Computed values

r²SCAN+U predicts that pyroxene CaNiGe2O6 (evaluated at temperature T = 300 K) has a lattice thermal conductivity along the a axis within a single 100 nm grain of 3.7 W/mK, a κL ∥ b (within one 100 nm grain) of 3.3 W/mK and a phonon thermal conductivity in the c direction inside one 100 nm grain of 5.5 W/mK.
r²SCAN+U predicts that monoclinic chromium tin oxide CrSnO4 [#14] (evaluated at temperature T = 600 K) has a lattice thermal conductivity along the a axis within a single 100 nm grain of 5.1 W/mK, a κL ∥ b (within one 100 nm grain) of 5.0 W/mK and a phonon thermal conductivity in the c direction inside one 100 nm grain of 5.8 W/mK.